Computed values

DFT-r2SCAN run on α-quartz SiO2 [P3221], F on O's site next to interstitial H, in its lowest form at each charge (remark: the pair may not be bound; not checked against measurements) finished: minimum principal component of the elastic dipole tensor, charge state -2, Fermi level at the valence band maximum (positive for expansion) = 1.4 eV, middle eigenvalue of the elastic dipole tensor, charge state -2, EF at the valence band maximum (positive for lattice expansion) = 5.0 eV, largest elastic dipole eigenvalue at charge -2, Fermi energy at the valence-band maximum (positive if the lattice expands) = 5.8 eV